First-principles data

reaction Ru(Me-amd)2(CO)2* → Ru(Me-amd)(CO)2* + Me-amd* on Ru(0001) precovered with 5.0 H per nm², 1.59 nm² cell, Me-amd: N,N'-dimethylacetamidinate by r2SCAN+rVV10//rev-vdW-DF2 (remark: the same calculation in rev-vdW-DF2 missed its lab check on clean surfaces' barriers; the search may have missed a lower arrangement of the layer; DFT didn't follow the whole path) → energy barrier for the surface reaction from the adsorbed initial state 0.24 eV, apparent activation barrier, referenced to the gas-phase reactant -4.04 eV
splitting of surface-bound Al(N(CH3)2)2(Me-amd) into the adsorbates Al(N(CH3)2)2 and Me-amd on NiAl(110) terminated by a mixed Al–Ni layer, Me-amd: N,N'-dimethylacetamidinate by rev-vdW-DF2 (remark: this method missed its lab check; the saddle is mainly another motion than the bond's breaking) → energy barrier for the surface reaction from the adsorbed initial state 0.55 eV, apparent activation barrier, referenced to the gas-phase reactant -1.76 eV
reaction cyclo[CH2CHCHCHCHCH]* → C6H6* + H* on Mo/N-terminated β-Mo2N(001) by optB88-vdW//rev-vdW-DF2 (remark: the same calculation in rev-vdW-DF2 missed its lab check) → energy barrier for the surface reaction from the adsorbed initial state 0.27 eV
reaction Rh(EtCp)(chd)* → Rh(chd)* + (EtCp)* on Rh(211), chd: 1,3-cyclohexadiene by r2SCAN+rVV10//rev-vdW-DF2 (remark: the same calculation in rev-vdW-DF2 missed its lab check; DFT didn't follow the whole path; the saddle is mainly another motion than the bond's breaking; the slab's lower magnetic state isn't used) → energy barrier for the surface reaction from the adsorbed initial state 0.18 eV, apparent activation barrier, referenced to the gas-phase reactant -4.06 eV
O-transfer step from adsorbed CH2CO to the Ir(211) surface, CH2CO* → CH2C* + O* by optB88-vdW//rev-vdW-DF2 (remark: the same calculation in rev-vdW-DF2 missed its lab check) → energy barrier for the surface reaction from the adsorbed initial state 0.63 eV, apparent activation barrier, referenced to the gas-phase reactant -1.54 eV
the reaction AlBr* → Al* + Br* on Mo(111) by r2SCAN+rVV10//rev-vdW-DF2 (remark: the same calculation in rev-vdW-DF2 missed its lab check) → energy barrier for the surface reaction from the adsorbed initial state 0.11 eV, apparent activation barrier, referenced to the gas-phase reactant -4.15 eV
AlH2–N(CH3)3 bond cleavage in adsorbed AlH2(N(CH3)3), leaving AlH2* and N(CH3)3*, on the Al/Ir-terminated (110) surface of IrAl by RPBE//rev-vdW-DF2 (remark: a bond is so stretched that an adsorbate may be little more than its pieces; only an estimate, as no saddle converged) → energy barrier for the surface reaction from the adsorbed initial state 0.66 eV
CH2C(O)CHNC* dissociation into CH2C(CH)O* and CN* on Cu(111) by optB88-vdW//rev-vdW-DF2 (remark: the same calculation in rev-vdW-DF2 missed its lab check) → energy barrier for the surface reaction from the adsorbed initial state 1.21 eV
the reaction Ti(Cp)* → Ti* + (Cp)* on Al-terminated γ-TiAl(110) by RPBE//rev-vdW-DF2 → energy barrier for the surface reaction from the adsorbed initial state 2.50 eV
the reaction CCCC* → 2 C2* on Ru/Si-terminated CsCl-type RuSi(110) by rev-vdW-DF2 (remark: this method missed its lab check; the surface itself rearranges) → energy barrier for the surface reaction from the adsorbed initial state 1.19 eV
the reaction CH2OH* → CHOH* + H* on Si-terminated NiSi2(111) by optB88-vdW//rev-vdW-DF2 (remark: the same calculation in rev-vdW-DF2 missed its lab check) → energy barrier for the surface reaction from the adsorbed initial state 1.46 eV
loss of one H atom from adsorbed CHOH to the N/Ti-terminated TiN(100) surface, leaving HCO* and H* by r2SCAN+rVV10//rev-vdW-DF2 (remark: the same calculation in rev-vdW-DF2 missed its lab check) → energy barrier for the surface reaction from the adsorbed initial state 0.51 eV
decomposition of adsorbed CNH2 to adsorbed NH2 and adsorbed atomic carbon on Al-terminated Al3Ti(110) by rev-vdW-DF2 (remark: this method missed its lab check) → energy barrier for the surface reaction from the adsorbed initial state 0.91 eV
conversion of Ru(CH3CH(CH2)CH3)F4 to Ru(CH3C(CH2)CH3)F4 + H (all species adsorbed) on the Al termination of RuAl(100) by r2SCAN+rVV10//rev-vdW-DF2 (remark: the same calculation in rev-vdW-DF2 missed its lab check) → energy barrier for the surface reaction from the adsorbed initial state 2.16 eV
loss of one H atom from adsorbed CH2NH to the Co/Si-terminated CoSi2(110) surface, leaving CHNH* and H* by r2SCAN+rVV10//rev-vdW-DF2 (remark: the same calculation in rev-vdW-DF2 missed its lab check) → energy barrier for the surface reaction from the adsorbed initial state 0.59 eV, apparent activation barrier, referenced to the gas-phase reactant -1.57 eV
scission of SiClI* into SiCl* and I* on Si-terminated MnP-type RhSi(011) (cell axes ordered b < a < c) by rev-vdW-DF2 (remark: this method missed its lab check) → energy barrier for the surface reaction from the adsorbed initial state 0.36 eV
CNH* → NH* + C* on the Ni-terminated δ-Ni2Si(100) surface (b < a < c) by optB88-vdW//rev-vdW-DF2 (remark: the same calculation in rev-vdW-DF2 missed its lab check) → energy barrier for the surface reaction from the adsorbed initial state 1.90 eV
decomposition of adsorbed CHOH to adsorbed CH and adsorbed OH on Al-terminated θ-CuAl2(001) by rev-vdW-DF2 (remark: this method missed its lab check) → energy barrier for the surface reaction from the adsorbed initial state 0.34 eV
the reaction Sc(CH3C(CH2)CH3)Br2* → ScBr2* + CH3C(CH2)CH3* on Al/Sc-terminated Al3Sc(111) by optB88-vdW//rev-vdW-DF2 (remark: the same calculation in rev-vdW-DF2 missed its lab check) → energy barrier for the surface reaction from the adsorbed initial state 0.81 eV